- RhAl (Pm-3m, no. 221), unsupported nanowire of diameter 0.98 nm with its axis along [110], made, 24-atom Al12Rh12 repeat unit, axial transport at 300 K: PBEsol on rescaled r2SCAN geometries (remark: not checked against measurements) ballistic conductance 5.84 G₀, ballistic conductance per cross-sectional area 0.604 ×10¹⁵ S/m², ratio to the bulk's ballistic conductance per area 1.43, ratio to the bulk's conductivity (at the same constant relaxation time) 1.11
- ionizing electron–Pt(C2H4)(CO)2 collision in the gas phase that yields the Pt(C2H4)(CO) cation, a neutral CO fragment and 2 free electrons: B2GP-PLYP-D3(BJ)//ωB97X-D3(BJ) (remark: not checked against measurements) thermochemical threshold energy at 0 K 9.87 eV
- tetragonal ZrO2 (P42/nmc) in which lanthanum takes 6.25% of the metal sites by successively filling neighboring metal planes normal to the polar phase's c axis and is compensated by vacancies at 1.56% of the oxygen positions, variable-cell relaxation to zero stress, Zr30La2O63 supercell: r2SCAN+rVV10 (remark: this method missed its lab check) mean static permittivity (at fixed strain) 41.4, lowest principal static permittivity (at fixed strain) 21.7, middle principal static permittivity (at fixed strain) 49.3, highest principal static permittivity (at fixed strain) 53.1
- CH3F adsorbed on Si-terminated C49-TiSi2(021) (axes a < c < b): rev-vdW-DF2 (remark: this method missed its lab check on binding energies) harmonic free energy of adsorption at 10 Pa (200 °C) 0.77 eV, harmonic free energy of adsorption at 10 Pa (300 °C) 0.95 eV, harmonic free energy of adsorption at 10 Pa (400 °C) 1.14 eV
- 4H-SiC (P63mc), B on C's site next to interstitial O, 4H polytype, charge 0, spin 1/2, on the hexagonal site of C, about Cs symmetry, nucleus: C with 4 Si at 1.86 to 1.90 Å, 3.0 Å from the atom with the most spin, mean of 2 alike: hybrid DFT (HSE06) (remark: this charge is never the stable one) isotropic ¹³C hyperfine coupling a 18.0 MHz, axial ¹³C hyperfine coupling b (A∥ = a + 2b) 3.32 MHz, net spin on the atom (in its Voronoi cell) 0.032 electrons, net s spin on the atom (in its PAW sphere) 0.003 electrons, net p spin on the atom (in its PAW sphere) 0.017 electrons
- the gas-phase dissociation Pt(CO)2(OH2) → Pt(CO)(OH2) + CO: ωB97M-V//ωB97X-D3(BJ) (remark: not checked against measurements) bond dissociation energy at 0 K 0.85 eV
- TiN(111) with 1 ML O on the next N sites, H on 1/3 of the O, and adsorbed TaCl5, coverage 1.08 × 10¹⁴ cm⁻², molecular state: rev-vdW-DF2 (remark: not checked against measurements; an idealized termination; a bond of the surface opens) adsorption energy (negative if bound) -0.72 eV
- dipolar dissociation (DD) channel e⁻ + OsF5 → F⁻ + [OsF4]⁺ + e⁻ (gas phase): B2GP-PLYP-D3(BJ)//ωB97X-D3(BJ) (remark: not checked against measurements; a ground state's spin is unsure) thermochemical threshold energy at 0 K 10.92 eV
- nonpolar orthorhombic Pbcn polymorph of HfO2 at cation fractions of 6.25% Al and 6.25% Nb, cell and ions relaxed to zero stress, single Hf28Al2Nb2O64 SQS cell: HSE06 on r2SCAN+rVV10 geometries (remark: not checked against measurements) energy relative to the polar Pca21 phase -33.7 meV per formula unit
- Si0.5Ge0.5(100)-(2×1), with one H on each dimer atom, surface Ge atom (bonded to H and 2 Ge, and to C of the adsorbate; 0.1 Å above the adsorbate-free surface's top heavy atom) beside reacted hexafluorobutadiene (inserted into a surface Ge-Si bond), coverage 0.82 per nm²: PBEsol ΔSCF on r2SCAN+rVV10 geometries (remark: its lab check passed, but had no case like this; one random arrangement of the alloy; a 3p hole stands in for the 3d one; other products may be lower) core-level Ge 3d5/2 binding energy (from the vacuum level of the adsorbate-free surface, calibrated to one measured line) 34.09 eV, core-level Ge 3d5/2 binding-energy shift (relative to the substrate's own line) 0.40 eV
- gas-phase dissociative ionization e⁻ + GaCpMe2 → GaCpMe⁺ + CH3 + 2 e⁻: B2GP-PLYP-D3(BJ)//ωB97X-D3(BJ) (remark: not checked against measurements) thermochemical threshold energy at 0 K 8.44 eV
- amorphous In-Zn oxide (In:Zn = 2:1), In atom (bonded to 5 O at 2.04 to 2.18 Å), defect-free, quenched sample 1: DFT (r2SCAN) (remark: such values missed their lab check, which had only other elements; a learned potential made the glass) quadrupole coupling C_Q of ¹¹⁵In 275 MHz, field-gradient asymmetry η 0.54